Computed values

antipolar o-ZrO2 (100) film (Pbca, freestanding, 6 cation layers thick), indices in the a, b, c = 10.1, 5.3, 5.1 Å setting, adsorbate-free | HSE06 on r²SCAN+rVV10 geometries (remark: not checked against measurements; it may have no barrier to the lower form; only metastable) | surface energy per unit area (mean of both faces) 1.75 J/m² | relative energy ΔE referenced to monoclinic P21/c bulk 542.8 meV per cation | abs. face-to-face vacuum-level offset 0.00 eV
antipolar o-Hf0.5Zr0.5O2 (100) film (Pbca, freestanding, 6 cation layers thick), pristine surface, alternating planes of hafnium and zirconium, indexed using lattice parameters 10.0, 5.2 and 5.1 Å | LDA on r²SCAN+rVV10 geometries (remark: not checked against measurements; it may have no barrier to the lower form; only metastable) | surface energy per unit area (mean of both faces) 2.05 J/m² | relative energy ΔE referenced to monoclinic P21/c bulk 592.8 meV per cation | abs. face-to-face vacuum-level offset 0.00 eV